First-principles data

## H-elimination step cyclo[CH₂CH₂CH₂CH₂CH₂CH₂CH₂CH]* → cyclo[CH₂CH₂CH₂CH₂CH₂CH₂CHCH]* + H* on an Rh(211) slab
optB88-vdW//rev-vdW-DF2 results
remark: the same calculation in rev-vdW-DF2 missed its lab check
E_a from the adsorbed reactant: 0.14 eV

## the reaction HCOOH* → HCOO* + H* on Mo(110) precovered with 10.7 O per nm², 1.12 nm² cell
RPBE//rev-vdW-DF2 results
remark: the layer rearranges into a lower form than its reference; the layer has a lower arrangement that the search missed; counts from the reactant's rearranged layer; the top may be too high, as its layer is in a higher form than the reactant's
E_a from the adsorbed reactant: 1.04 eV
activation barrier for the back reaction starting from separately adsorbed products: 2.03 eV

## reaction Ru(tmm)(CO)* → Ru(tmm)* + CO* on Ru(10-15), tmm: trimethylenemethane
r²SCAN+rVV10//rev-vdW-DF2 results
remark: the same calculation in rev-vdW-DF2 missed its lab check
E_a from the adsorbed reactant: 0.25 eV